Computed values

amorphous InGaZnO4 of low density (4.75 g/cm³), O atom (of a hydroxyl; neighbours Ga at 1.87 Å (which has 4 O), In at 2.21 Å (6 O); H at 0.964 Å; 0.96 Å from the defect) at interstitial H (charge +1; as a hydroxyl; nearest metals Ga at 2.4 Å, In at 2.7 Å, Ga at 3.3 Å, Zn at 3.5 Å and Ga at 3.7 Å) / HSE06 on r²SCAN geometries (remark: such values missed their lab check; a learned potential made the glass; the sign means little, as η is near 1) / ¹⁷O C_Q: 7.61 MHz / quadrupolar asymmetry: 0.88
CoSi2 [Fm-3m], Ar_i / r²SCAN + defect scattering theory (remark: not checked against measurements; a host atom left its site as it relaxed; may depend on the cell's size) / residual resistivity per atomic percent in the dilute limit: 21.7 μΩ cm per at.%
gas-phase EI fragmentation TiH2Cl2 + e⁻ → [TiH2Cl]⁺ (rearrangement ion) + Cl + 2e⁻ / PBE0-D3(BJ)//ωB97X-D3(BJ) (remark: not checked against measurements) / 0 K thermochemical limit for the reaction: 11.68 eV
CO adlayer on the Al-terminated Al3Ta (110) facet, supercell area of 1.4 nm² / RPBE//rev-vdW-DF2 (remark: not checked against measurements; at best metastable in rev-vdW-DF2) / adsorption energy per adsorbate averaged over the adlayer, 13.6 per square nanometre, negative if bound: -0.06 eV
the reaction COH* → OH* + C* on Si-terminated IrSi(011) (axes b < a < c) / r²SCAN+rVV10//rev-vdW-DF2 (remark: the same calculation in rev-vdW-DF2 missed its lab check) / activation energy from the adsorbed reactant: 1.03 eV
HfSiO4 [I41/amd], N on O's site, charge 0, spin 1/2, about Cs symmetry, nucleus: N with 1 Si at 1.71 Å and 2 Hf at 2.16 to 2.27 Å, part of the defect and with the most spin / DD-PBE0 on HSE06 geometries / ¹⁴N isotropic hyperfine coupling constant: 21.8 MHz / ¹⁴N anisotropic hyperfine constant b (A∥ = a + 2b): 38.7 MHz / ¹⁴N quadrupole coupling constant e²qQ/h: 6.08 MHz / Voronoi spin population of the atom: 0.869 electrons
beta-Ga2O3, Vac_Ga, charge +2, spin 3/2, on the Ga site with 4 O at a mean 1.84 Å, about C1 symmetry, nucleus: Ga with 6 O at 1.92 to 2.09 Å, 2.0 Å from the atom with the most spin / hybrid DFT (HSE06) (remark: a lower, rearranged state exists; the state is in doubt; the ground state is unsure; the isotropic part lacks core polarization) / isotropic hyperfine parameter a(⁶⁹Ga): -25.7 MHz / anisotropic part (A∥ − a_iso)/2 of the ⁶⁹Ga hyperfine interaction: -0.29 MHz
dissociative electron attachment to gas-phase RuCl2Br yielding RuCl2⁻ + Br / PBE0-D3(BJ)//ωB97X-D3(BJ) (remark: not checked against measurements) / 0 K thermochemical limit for the reaction: -0.48 eV
bare C54-phase TiSi2(001), reaction Ru(tmm)(CO)3 → Ru(tmm)(CO)2* + CO* (Ru(tmm)(CO)3 = tricarbonyl(trimethylenemethane)ruthenium) at a full inhibitor layer of acetylacetone (enol) (bound by Hacac → C5H7O2* + H*; 2.6 per nm²), less one molecule per cell,, supercell area 1.57 nm², p_gas = 10 Pa / transition-state theory on r²SCAN+rVV10 (remark: not checked against measurements; from a constrained structure, not a true saddle; other bonds change too; the inhibitors move aside, over an unknown barrier; the slab has a lower form; with estimated vibrations) / log10(k_−1/s⁻¹) for the reverse step at 250 °C: 5.1
antipolar orthorhombic (Pbca) Hf0.5Zr0.5O2 with Ga on 6.25% of the cation sites and compensating vacancies on 1.56% of the O sites, clamped to the polar phase's (001) plane at -3% biaxial strain, in its own lowest orientation, one quasi-random Hf15Zr15Ga2O63 cell / DFT (PBEsol) (remark: not checked against measurements) / shortest cell edge in the pseudocubic setting: 4.872 Å / intermediate pseudocubic lattice parameter: 5.078 Å / longest edge of the pseudocubic cell: 5.261 Å
CH2CCHC(CH2)OH adsorbed on the Mo(111) surface / detailed balance with unit sticking on optB88-vdW//rev-vdW-DF2 (remark: the same calculation in rev-vdW-DF2 missed its lab check on binding energies) / lg(k_des/s⁻¹) at T = 200 °C: -21.0 / lg(k_des/s⁻¹) at T = 300 °C: -13.9 / lg(k_des/s⁻¹) at T = 400 °C: -8.9
an isolated pair of neutral Sc and Rb atoms, lowest electronic state found, classical scattering by the repulsive part of the potential, by centre-of-mass energy / scalar-relativistic CCSD(T) (remark: not checked against measurements) / transport cross section at 100 eV: 4.40 Å² / transport cross section at 300 eV: 2.56 Å² / transport cross section at 1000 eV: 1.26 Å²
bare tungsten(110), MoCl5 adsorbed on a full inhibitor layer of 1,2,4-triazole (bound by triazole → C2H3N3*; 2.7 per nm²), supercell area 1.48 nm², p_gas = 10 Pa / transition-state theory on rev-vdW-DF2//r²SCAN+rVV10 (remark: not checked against measurements; the inhibitors move aside, over an unknown barrier; with estimated vibrations) / log10 θ_eq of the intact molecule at 400 °C, neglecting reactions: 0.0
an isolated pair of neutral V and As atoms, lowest electronic state found, relative to the separate atoms / scalar-relativistic r²SCAN (remark: not checked against measurements; r2SCAN's free V atom has a configuration that isn't the lowest in CCSD(T)) / two-body interaction energy at 1.5 Å separation: 9.446 eV / two-body interaction energy at 1.6 Å separation: 4.867 eV / two-body interaction energy at 1.8 Å separation: -0.214 eV / two-body interaction energy at 2 Å separation: -2.073 eV
ZnF2(110) carrying one additional ZnF2 formula unit, reaction ZnCl* + F* + HCl(g) → ZnCl2* + HF(g) at the added Zn atom (originally bonded to 5 F), 1.65 nm² supercell / HSE06-D3(BJ)//r²SCAN+rVV10 (remark: not checked against measurements) / reaction energy of ligand uptake: -0.45 eV
SrTiO3 [Pm-3m], cubic perovskite phase, pure shear stress on the (001) plane in the [110] direction / HSE06 on r²SCAN geometries (remark: in r2SCAN the structure is unstable, or nearly so, even before it's strained; on a coarse k-mesh that may miss the band edges) / band gap at the r2SCAN maximum stress: 1.44 eV